First-principles data

r2SCAN meta-GGA predicts that Ca2RuIrO6 (C2/m) has a largest atomic moment of 1.04 μB, a magnetisation of 0.00 T and a lead of parallel spins over the best other order of -25 meV per magnetic atom. phonons alone in r²SCAN, at 300 K predicts that Cu3BS4 (I-42m) has a mean free path of electrons at 300 K in r2SCAN, with any correction for spin-orbit coupling of 7.6 nm and a phonon-limited resistivity at 300 K in r2SCAN, with any correction for spin-orbit coupling of 31.70 μΩ cm. r2SCAN meta-GGA predicts that CaLa4Si3O13 (P6_3) has a volume of 14 Å³/atom. r²SCAN+rVV10 predicts that Cs2MgSnTe4 (I-42m) has a lattice thermal conductivity along a at 300 K by the Boltzmann equation in r2SCAN of 0.77 W/(m K), a lattice thermal conductivity along b at 300 K by the Boltzmann equation in r2SCAN of 0.77 W/(m K), a lattice thermal conductivity along c at 300 K by the Boltzmann equation in r2SCAN of 1.52 W/(m K), a free path beyond which half of the heat is carried at 300 K by the Boltzmann equation in r2SCAN of 13.4 nm, a mean lattice thermal conductivity with one isotope of each element at 300 K by the Boltzmann equation in r2SCAN of 1.04 W/(m K) and a share of the heat-carrying phonons' scattering that is by four-phonon collisions at 300 K by the Boltzmann equation in r2SCAN of 9.9 %. r2SCAN meta-GGA gives the (01-18) surface of YSc3Ni4 (R-3m) (no spin) a work function of 3.4 eV. AMSET (on HSE06's bands) predicts that MgSb2Te4 (R-3m) has a mobility of electrons in the photodiode of 288.4 cm²/(V s) and a mobility of holes in the photodiode of 109.1 cm²/(V s). r²SCAN+rVV10, from the elastic constants predicts that BaMgTe2 (Pnma) has a longitudinal sound speed of a polycrystal of 3.44 km/s, a shear sound speed of a polycrystal of 1.94 km/s and a Debye temperature from the elastic constants of 196 K. r2SCAN meta-GGA gives Mo2BC (Cmcm) a resistivity at 300 K of a square wire 8 nm wide in r2SCAN, with any correction for spin-orbit coupling of 50.1 μΩ cm, a Drude lifetime of the electrons at 300 K in r2SCAN, with any correction for spin-orbit coupling of 4.8 fs, a phonon-limited resistivity at 77 K by Ziman's formula in r2SCAN, with any correction for spin-orbit coupling of 7.88 μΩ cm, a plasma energy in r2SCAN, with any correction for spin-orbit coupling of 4.87 eV, a rise of the phonon-limited resistivity with temperature at 300 K in r2SCAN, with any correction for spin-orbit coupling of 0.364 % per K and a ratio of the highest to the lowest resistivity by direction of 1.77. r²SCAN+rVV10 predicts that Bi2TiO5 (Cmc2_1) has a density of 7.54 g/cm³, an energy above competing phases of 32 meV/atom and a cohesive energy of 5.15 eV/atom. PBEsol, with the gap widened to HSE06's gives chalcopyrite LiInSe2 an electronic permittivity with the gap widened to HSE06's of 5.2 and a static permittivity with the gap widened to HSE06's of 8.2. r²SCAN0 gives Lu2MgS4 thiospinel (remark: without LO-TO splitting) a highest zone-center phonon frequency of 351 cm-1. r2SCAN meta-GGA predicts that NaMoN2 (Pbca) has a theoretical band gap of 0.0 eV. r²SCANh predicts that α-Cu3V2O8 (P-1) has a net magnetic moment of 0.0 μB/atom. r2SCAN meta-GGA gives CdAlSbSe (I2_12_12_1) an electronic permittivity by r2SCAN of 8.41. r2SCAN meta-GGA gives spinel ZnGa2O4 a formation energy of -2.0 eV/atom. r2SCAN meta-GGA predicts that ThPd4 (Imma) has a bulk modulus of 151 GPa.